HISS predicts that the (100) Al$_2$Fe$_3$ surface in #43 (6.4-Å-thick slab) (remark: doubtful: it includes the strain energy of another functional's geometry) has a surface formation energy of 1.69 J/m2.